DFT results

DFT (r2SCAN) gives the (1 5 1) surface plane of Ca4Hf3Ta2N10 [C2/m] a surface energy σ of 1.05 J/m².
DFT (r2SCAN) predicts that Ta4WC5 [I4/m] has a K0 of 346 GPa.
DFT (r2SCAN) gives Ru3Pt2 [R-3m] a V/N of 14.2 Å^3/atom.
DFT (r2SCAN) predicts that UCo2B2 [I4/mmm] has a V/N of 11.5 Å^3/atom.
derived from a search for surface states (r2SCAN+rVV10) predicts that RaIn2Te4 [Cccm] has a semilocal Eg(surface)/Eg(bulk) of 100 %.
r2SCAN+rVV10 gives the (01-12) surface of K6CdAs2Se [R-3m] a surface energy σ of 0.24 J/m².
hybrid DFT (HSE06) predicts that CuInTiS4 [P4122] has a theoretical smallest direct gap of 0.96 eV.
r2SCAN+U gives a neutral vacant oxygen site (Va_O) in MnHfO3 [R3c] a total magnetic moment change ΔM upon vacancy formation of 0.00 Bohr magnetons.